With r2SCAN-L, we obtain for Te substituting for Bi (next to 4 Bi and 4 La) in LaGaBi2 in P6/mmm (1 in 24) (remark: doubtful: it includes the strain energy of another functional's geometry) a substitution energy E<sub>sub</sub> of -0.78 eV.
Calculations on Al<sub>4</sub>Ga<sub>3</sub>P<sub>4</sub>As<sub>3</sub> in #160 with LMBJ yield a calculated max. energy gap near E<sub>F</sub> of 1.928 eV and a calculated E<sub>LUMO</sub> − E<sub>HOMO</sub> of 1.928 eV.
With SG4, we obtain for Ru<sub>2</sub>PbBaO<sub>6</sub> in #156 a DOS near E<sub>F</sub> (about ±0.4 eV) of 0.576 states/eV per atom.
Calculations on Sn replacing Si (Sn<sub>Si</sub>) in Mn5Si3-type Y<sub>5</sub>Si<sub>3</sub> (1 in every 12 substituted) with DFT (LDA) yield a DOS near E<sub>F</sub> (about ±0.4 eV) of 0.686 states/eV per atom.
Calculations on Ni<sub>5</sub>Co in #123 with DFT-PBEsol yield a shear sound speed (polycrystalline) of 3.521 km/s and a Debye temperature from elastic constants of 535.8 K.
With DFT-r2SCAN, we obtain for Pt<sub>3</sub>PdLa<sub>4</sub>Si<sub>4</sub> in #5 a ρ<sub>calc</sub> of 8.451 g/cm3, an average nearest-neighbor distance ⟨d<sub>NN</sub>⟩ of 2.694 angstrom, a cell length a of 6.046 angstrom, a lattice constant b of 14.63 angstrom, a unit cell dimension c of 6.042 angstrom and a ∠(a, c) of the conventional cell of 90.44 deg.
Calculations on a Cu<sub>2</sub>SiS<sub>3</sub>(010) slab in #43 (11.0 Å thin film) with SG4 (remark: doubtful: it includes the strain energy of another functional's geometry) yield a specific surface energy of 0.44 J/m^2.
Calculations on Sn replacing Ge (Sn<sub>Ge</sub>) in Cr<sub>3</sub>Ge in #223 (1 in every 8 substituted) with rSCAN yield a DOS near E<sub>F</sub> (about ±0.4 eV) of 0.753 states/eV per atom.
With r2SCAN+rVV10, we obtain for Au replacing Se (Au<sub>Se</sub>) (site 2 of 2) in SeO<sub>2</sub> in #26 (1 in every 8 substituted) (remark: doubtful) a calculated max. energy gap near E<sub>F</sub> of 1.224 eV.
With BEEF-vdW, we obtain for Ge substituting for Al in Ca2PdAl3 in R-3m (1 in 12) (remark: doubtful: it includes the strain energy of another functional's geometry) a substitution energy E<sub>sub</sub> of -0.17 eV.
With DFT-r2SCAN, we obtain for Au<sub>3</sub>CuIr<sub>4</sub>Ba<sub>8</sub> in #160 a DOS near E<sub>F</sub> (about ±0.4 eV) of 0.671 states/eV per atom and an excess enthalpy over a mechanical mixture of R3m Ba<sub>2</sub>IrCu and R3m Ba<sub>2</sub>IrAu of -1.071 meV/atom.
With DFT-r2SCAN, we obtain for an Au<sub>6</sub>NiPd(100) slab in #139 (4.0 Å thin film) a magnetic moment of 0.15 μB/atom.
Calculations on Co replacing Cu (Co<sub>Cu</sub>) in CuPd<sub>7</sub> in #225 (1 in every 4 substituted) with DFT-HSE06 (remark: doubtful) yield a DOS near E<sub>F</sub> (about ±0.4 eV) of 0.537 states/eV per atom and a net spin magnetisation per cell of 14.3 Bohr magnetons.
Calculations on a neutral Al vacancy (site 2 of 4) in Sc2GaAl5N8 in Cm (64-atom cell) with DFT-PBEsol yield a net spin magnetisation per cell of 3 Bohr magnetons and a maximum site-projected spin moment of 0.533 Bohr magnetons.
With r2SCAN+SOC, we obtain for a neutral S-site vacancy (V<sub>S</sub>) (next to 3 Cd and 1 Zn) in Zn<sub>3</sub>CdS<sub>2</sub>Te<sub>2</sub> in #156 (32-atom supercell, elemental reference states) a formation energy of 3.44 eV.
Calculations on Ta replacing Mo (Ta<sub>Mo</sub>) in MoCs<sub>3</sub>O<sub>3</sub>F<sub>3</sub> in #146 (1 in every 4 substituted) with DFT-r2SCAN yield a net spin magnetisation per cell of 1 Bohr magnetons and a maximum site-projected spin moment of 0.333 Bohr magnetons.
Calculations on Gd replacing La (Gd<sub>La</sub>) in LaK<sub>3</sub>F<sub>6</sub> in #12 (1 in every 4 substituted) with DFT-r2SCAN yield a net spin magnetisation per cell of 7 Bohr magnetons and a maximum site-projected spin moment of 6.905 Bohr magnetons.
Calculations on Nb2WSe4S2 in Cm with HSE06+D3(BJ) (remark: doubtful: it includes the strain energy of another functional's geometry) yield a heat of formation of -0.85 eV atom⁻¹.
Calculations on an AlHf<sub>6</sub>As<sub>2</sub>(10-10) slab in #189 (6.3 Å thin film) with r2SCAN+SOC (remark: doubtful: it includes the strain energy of another functional's geometry) yield a specific surface energy of 1.81 J/m^2.
With DFT-HSE06, we obtain for As replacing S (As<sub>S</sub>) (site 2 of 3) in Cd<sub>6</sub>S<sub>5</sub>Se in #1 (1 in every 15 substituted) (remark: doubtful: it includes the strain energy of another functional's geometry) a substitution energy E<sub>sub</sub> of 2.51 eV.
With HSEsol, we obtain for ZnPdNa<sub>2</sub>O<sub>4</sub> in #10 (remark: doubtful) an orientationally averaged effective hole mass (harmonic average) of 1.312 mₑ.
Calculations on Sc6Al2N in Fm-3m with N12 yield a heat of formation of -0.67 eV atom⁻¹.
With DFT-r2SCAN, we obtain for a Sn<sub>4</sub>CdSe<sub>5</sub>(110) slab in #139 (11.8 Å thin film) an electron affinity χ of 3.59 eV.
With MS-B86bl, we obtain for a Zr<sub>4</sub>N(110) slab in #64 (11.1 Å thin film) a workfunction of 2.87 eV.
With DFT-PBEsol, we obtain for V<sub>2</sub>SeS in #26 a DOS near E<sub>F</sub> (about ±0.4 eV) of 0.899 states/eV per atom and an excess enthalpy over a mechanical mixture of Pnma VS and Pnma VSe of 34.22 meV/atom.
Calculations on a PdMnP(100) slab in #129 (3.6 Å thin film) with DFT-r2SCAN yield a spin polarization near the Fermi level of 28.45 % and a maximum site-projected spin moment of 3.957 Bohr magnetons.
With DFT-r2SCAN, we obtain for Zr substituting for Hf in HfCuAl2 in P4/mmm (1 in 8) a substitution energy E<sub>sub</sub> of -0.24 eV.
Calculations on Sn<sub>2</sub>ScLa<sub>9</sub> in #123 with DFT-r2SCAN yield a cell length a of 5.067 angstrom and a unit cell dimension c of 15.35 angstrom.
With rMS-RPBEl, we obtain for a two-dimensional (2D) nanosheet of Sn<sub>7</sub>MgO<sub>8</sub> in #38 (2-layer-thick film) (remark: doubtful) an ionization potential (IP) of 4.30 eV.
Calculations on Ta replacing vanadium (Ta<sub>V</sub>) in α-V<sub>2</sub>O<sub>5</sub> in #59 (1 in every 8 substituted) with DFT-r2SCAN yield a cell length a of 3.582 angstrom, a lattice constant b of 11.76 angstrom, a unit cell dimension c of 4.200 angstrom, a mean dopant-site bond length (CN = 5) of 1.935 angstrom and a relative variation of the volume per atom of -0.807 %.
Calculations on an AgPd<sub>5</sub>Sc<sub>4</sub>(110) slab in #123 (4.7 Å thin film) with DFT-PBEsol yield a DOS near E<sub>F</sub> (about ±0.2 eV) of 0.714 states/eV per atom.
Calculations on Br replacing I (Br<sub>I</sub>) (site 1 of 3) in Rb<sub>4</sub>CsI<sub>5</sub> in #71 (1 in every 15 substituted) with DFT-HSE06 yield a calculated max. energy gap near E<sub>F</sub> of 4.786 eV and a calculated E<sub>LUMO</sub> − E<sub>HOMO</sub> of 4.786 eV.